yttrium aluminum nitride YAl$_{4}$N$_{5}$ [C2/m], (100) facet, 13.0 Å film / HSE06 hybrid DFT / ionisation energy: 6.01 eV
barium strontium fluoride BaSrF$_{4}$ [R$\bar{3}$m], (11$\bar{2}$0) facet, 6.5 Å film / HSE06@PBE / ionisation energy: 7.97 eV
Ge$_{4}$H, atomically thin sheet, with Cl for the outermost H / HSE06 hybrid DFT / ionisation energy: 6.20 eV
rubidium copper telluride RbCuTe [P4/nmm], (100) facet, 4.7 Å film / HSEsol / ionisation energy: 2.99 eV